1. trinickel aluminide (space group No. 221), diffusion of interstitial B, under 1 bar each of B2H6 and H2, as if the solution stayed dilute and no compound formed: PBEsol + harmonic transition-state theory on rescaled r²SCAN geometries and vibrations (remark: not checked against measurements; run without spin, though r2SCAN would give the crystal moments; beyond the dilute limit, so only a formal value) log10 of the permeability in atoms/(m s) (100 °C) 8.4, log10 of the permeability in atoms/(m s) (400 °C) 17.1, log10 of the permeability in atoms/(m s) (800 °C) 21.3
2. defect-pyrochlore BaCeO3, stress-free: DFT-PBEsol (remark: not checked against measurements; the defect-pyrochlore cell's phonons weren't tested) energy relative to the perovskite phase 1023.6 meV per formula unit
3. 4H-silicon carbide, Cl interstitial (Clᵢ): DFT-r2SCAN (remark: the spin is unsure; a lower state may be missing) unpaired electrons (charge +1) 0.0, unpaired electrons (charge 0) 1, unpaired electrons (charge -1) 0.0, local moment on the Cl atom (charge 0, in its PAW sphere) 0.01 μB
4. wurtzite AlN with Ca on 8.33% of the cation sites and Zr on 8.33% of the cation sites, (0001) film at 0% biaxial strain, one quasi-random Al40Ca4Zr4N48 cell: DFT-r2SCAN (remark: not checked against measurements) lattice constant a 3.211 Å, lattice constant c 5.057 Å
5. otherwise H-covered Si(001)-2×1 at ε∥ = +3.0%, reaction Cl* + H* → HCl(g) (recombinative desorption; both atoms leave one Si atom) with both atoms from the first of two neighbouring top atoms that aren't dimerised (SiH-Cl and SiH-H), 2.51 nm² cell: ωB97M-V//r²SCAN+rVV10 with a CCSD(T) cluster correction (remark: r2SCAN+rVV10 missed its lab check on barriers) activation barrier 3.00 eV, reverse barrier (from the adsorbed products) 0.54 eV
6. isolated Xe⁰–Os⁰ atom pair, lowest electronic state found: scalar-relativistic r²SCAN energy of the next electron configuration found above the lowest (1.5 Å apart) 0.81 eV, energy of the next electron configuration found above the lowest (1.6 Å apart) 0.33 eV, energy of the next electron configuration found above the lowest (1.8 Å apart) 0.02 eV, energy of the next electron configuration found above the lowest (2 Å apart) 0.01 eV, energy of the next electron configuration found above the lowest (2.2 Å apart) 0.08 eV, energy of the next electron configuration found above the lowest (2.4 Å apart) 0.12 eV
7. gas-phase ion-pair formation e⁻ + MoCp(allyl)(CO)2 → Mo(allyl)(CO)2⁺ + Cp⁻ + e⁻: ωB97M-V//ωB97X-D3(BJ) (remark: not checked against measurements) thermochemical threshold energy at 0 K 9.68 eV
8. Σ79 (10 7 3)[-111] symmetric tilt grain boundary in bcc W: DFT-r2SCAN radius of the largest interstitial hole, to the nearest nucleus 2.17 Å
9. cyclo[C(CHC)CHCHCHCHCH]* + O* → cyclo[C(CC)CHCHCHCHCH]* + OH* on Ru(101̄5): rev-vdW-DF2 (remark: not checked against measurements) reaction energy (each species adsorbed separately) 0.46 eV
10. H adatom on CsCl-type RuSi(110), one per surface cell, 96 Å² surface cell: r²SCAN + Boltzmann transport (remark: this method missed its lab check on pure metals; a wider cell would probably scatter more) diffuseness 1 - p of electron scattering (share of drift momentum lost, 0 if specular) 0.296, added resistivity times thickness per surface of a thick film (averaged over current directions) 9.72 μΩ cm nm, added resistivity times thickness per surface of a thick film (current along [001]) 5.75 μΩ cm nm, added resistivity times thickness per surface of a thick film (current along [1-10]) 13.84 μΩ cm nm, diffuse-scattering cross-section per defect 2.1 Å², rise in resistivity times thickness over the clean surface's, scaled to one defect per nm² 0.70 μΩ cm nm
11. hydroxylated α-Al₂O₃(0001) termination with 15.3 μ-OH/nm², C atom (bonded to 3 H and C; one of 4 alike) of intact adsorbed Hf(OEt)4, coverage 0.73 per nm²: PBEsol ΔSCF on r²SCAN+rVV10 geometries (remark: not checked against measurements) core-level C 1s binding-energy shift (relative to C bonded to 3 H and C in gaseous Hf(OEt)4) -0.83 eV
12. O diffusion along the coincidence interface of Rh(111) with Ta-terminated WC-type TaN(0001), matched at 16:13 surface cells, rotated by 13.9°, TaN strained by 1.5% and 1.5%: RPBE (remark: the same calculation in r2SCAN missed its lab check; an idealized interface) activation energy including any defect formation (along [-101]) 2.31 eV, activation energy including any defect formation (along [1-21]) 2.31 eV, activation energy in the easiest direction minus the bulk's 0.98 eV, activation energy in the easiest direction minus the bulk's, plus the segregation energy -2.57 eV
13. atomic hydrogen adsorbed as a layer on Al/Ru-terminated RuAl(110), 1.01 nm² cell: harmonic free energies on rev-vdW-DF2 (remark: not checked against measurements; rough, and ignores reactions) equilibrium coverage (200 °C, under 10 Pa of H2) 7.9 per nm², equilibrium coverage (300 °C, under 10 Pa of H2) 7.9 per nm², equilibrium coverage (400 °C, under 10 Pa of H2) 7.9 per nm²
14. InGaZnO₄ in a low-density amorphous state at 4.75 g/cm³, O atom (bonded to 1 In, 1 Ga and 2 Zn; 3.76 Å from the defect) at interstitial H (charge -1; as H on metal; nearest metals Ga at 1.6 Å, Ga at 3.3 Å, Zn at 3.5 Å, Zn at 3.5 Å and Ga at 3.6 Å): LAK on r²SCAN geometries (remark: such values missed their lab check; a learned potential made the glass; usually not the lowest form at this charge; includes a lasting rearrangement of the glass) quadrupole coupling C_Q of ¹⁷O 1.97 MHz
15. Si–Sn bond cleavage in SiH₃-SnH₃ (a cluster model of SiGeSn) by HF₂⁻ in aqueous solution, 3 further explicit waters, etchant at 1 mol/L, associative path: r²SCAN-D4/SMD//B3LYP-D4 (remark: this method missed its lab check) Gibbs energy barrier at 25 °C (largest rise from the reactants or any minimum reached first) 55.3 kJ/mol, log10 of the Eyring rate per bond in s⁻¹ (25 °C, 1 mol/L of etchant) 3.1
16. SiF₄/MoSi₂(101̄1) (hexagonal phase, Si termination): optB88-vdW//rev-vdW-DF2 (remark: the same calculation in rev-vdW-DF2 missed its lab check on binding energies) harmonic free energy of adsorption at 10 Pa (200 °C) 0.78 eV, harmonic free energy of adsorption at 10 Pa (300 °C) 0.99 eV, harmonic free energy of adsorption at 10 Pa (400 °C) 1.19 eV
17. the gas-phase ion-pair formation e⁻ + Si(GeH3)Cl3 → SiCl3⁻ + GeH3⁺ + e⁻: PBE0-D3(BJ)//ωB97X-D3(BJ) (remark: not checked against measurements) thermochemical threshold energy at 0 K 8.30 eV
18. indium arsenide, Cr atom occupying an In lattice site (Cr_In): DD-RSH-CAM distance from the Cr atom to its nearest neighbour, As (charge 0) 2.52 Å, displacement of the Cr atom from the lattice site (charge 0) 0.03 Å, distance from the Cr atom to its nearest neighbour, As (charge -1) 2.53 Å, displacement of the Cr atom from the lattice site (charge -1) 0.05 Å
19. the reactant complex of the gas-phase reaction Si(OCH3)3(CH2CH2CH3) + cyclo[OSiH2OSiH2OSiH2OSiH2] → Si(OCH3)2(CH2CH2CH3)(OSiH2OSiH2OSiH2OSiH2OCH3), singlet; second reactant: a molecular model of a siloxane ring of four Si; surface modeled: silica: ωB97X-D3(BJ) entropy at 298 K and 1 bar relative to the separated reactants -209.3 J/(mol K), total Hirshfeld charge on the first reactant's atoms 0.14 e
20. gas-phase dissociation SiH2(SiMe3) → SiH2 + SiMe3: B2GP-PLYP-D3(BJ)//ωB97X-D3(BJ) (remark: not checked against measurements) bond dissociation energy at 0 K 2.60 eV
21. an isolated pair of neutral Kr and Te atoms, lowest electronic state found, relative to the separate atoms: scalar-relativistic PBE0 (remark: not checked against measurements) interaction energy (2.2 Å apart) 2.611 eV, interaction energy (2.4 Å apart) 1.490 eV, interaction energy (2.6 Å apart) 1.100 eV, interaction energy (2.8 Å apart) 0.630 eV, interaction energy (3 Å apart) 0.315 eV, interaction energy (3.25 Å apart) 0.125 eV
22. the reaction RhCl(CO)* → RhCl* + CO* on Rh(111) precovered with 7.9 O per nm², 1.01 nm² cell: optB88-vdW//rev-vdW-DF2 (remark: the same calculation in rev-vdW-DF2 missed its lab check on clean surfaces' barriers; the barrier may be too high, as the path starts above the reactants' lowest state; the layer rearranges into a higher form than its reference, and a lower one may exist; the search may have missed a lower arrangement of the layer) energy of the transition state less that on the clean surface, both relative to the gas 2.17 eV
23. C2/m β-Ga₂O₃ with 8.33% Nb-for-Ga substitution (3.2×10²¹ dopants per cm³), periodic array of neutral dopants, site beside 6 O, at the undoped r2SCAN lattice, site symmetry m, no spin-orbit coupling: DFT-r2SCAN (remark: not checked against measurements; dopant states pin the Fermi level, so the carrier count is an estimate) dopant scattering potential for electrons (rms matrix element times cell volume, between states 0.87 Å⁻¹ apart and 1.74 eV from the band edge) 24 eV Å³
24. HfO₂ in the polar orthorhombic phase (space group Pca2_1, No. 29) with uncompensated V_O on 1.56% of O sites, stress-free, Hf32O63 cell, single domain, axis 1 the long one and 3 along the polarization as counted from fluorite: DFT-r2SCAN (remark: not checked against measurements) elastic constant C44 97 GPa, elastic constant C55 94 GPa, elastic constant C66 137 GPa